First-principles data

Within HSE03, hexagonal Na3AgC2O6 (space group P-6m2) is found to have a calculated E_g of 3.13 eV.
Within r2SCAN, a 2D slab of trigonal ZrSSe (space group P3m1) (1-layer slab) is found to have a calculated E_g of 1.08 eV. Experimentally, ZrSSe (P-3m1) has a band gap of 1.46 eV (single crystal, n-type, approximate).